Task: estimate the r2SCAN result for NaLiCuOF2 in P-1.
Answer: maximum atomic magnetic moment μ_max 0.61 μ_B, spontaneous magnetization 0.00 T and energy change from FM to the most stable non-FM ordering -50 meV per magnetic atom

Q: What does r2SCAN+U give for CuCoF3 in P21/c (remark: the magnetic order is undecided)?
A: The maximum atomic magnetic moment μ_max is 2.63 μ_B, the spontaneous magnetization is 0.00 T, the absolute DOS spin polarization at EF is 0.00 % and the energy change from FM to the most stable non-FM ordering is -12 meV per magnetic atom.